With r2SCAN, we obtain for C on Ga's site with added H near the interface of Si3N4 on the polar faces of GaN (3.7 Å into the GaN from interface 1, the Ga face, (0001), of GaN against Si3N4) (remark: one site in one model; the passivant doesn't stay bonded at the defect; this method missed its lab check) a bond length N-H (q = +2) of 1.020 angstrom, a harmonic N-H bond-stretching frequency, q = +2 of 3443 1/cm, an anharmonically corrected N-H stretching frequency, q = +2 of 3294 1/cm, a N-D stretch frequency in the harmonic approximation, charge state +2 of 2516 1/cm and an anharmonic N-D LVM wavenumber, q = +2 of 2436 1/cm. Calculations on a NH-decorated O vacancy near the interface of amorphous HfO2 on a WS2 monolayer (z = 1.1 Å into amorphous HfO2, with z = 0 at interface 1) with r²SCAN+rVV10 (remark: one site in one model; this method missed its lab check) yield a bond length N-H (q = 0) of 1.014 angstrom, a harmonic N-H bond-stretching frequency, q = 0 of 3517 1/cm, an anharmonically corrected N-H stretching frequency, q = 0 of 3364 1/cm, a N-D stretch frequency in the harmonic approximation, charge state 0 of 2570 1/cm and an anharmonic N-D LVM wavenumber, q = 0 of 2488 1/cm. Calculations on a near-interface N vacancy complexed with 2 H atoms at Si3N4/Si(001) (z = 3.7 Å into amorphous Si3N4, with z = 0 at interface 1) with r2SCAN (remark: one site in one model; the passivant doesn't stay bonded at the defect; this method missed its lab check) yield a bond length N-H (q = +1) of 1.028 angstrom, a harmonic N-H bond-stretching frequency, q = +1 of 3336 1/cm, an anharmonically corrected N-H stretching frequency, q = +1 of 3175 1/cm, a N-D stretch frequency in the harmonic approximation, charge state +1 of 2438 1/cm and an anharmonic N-D LVM wavenumber, q = +1 of 2352 1/cm.